Q: What does DFT-LDA give for ZnMgO₂ (space group P4/mmm) (remark: doubtful: it includes the strain energy of another functional's geometry)?
A: The energy relative to the C2/m order is -5.139 meV/atom.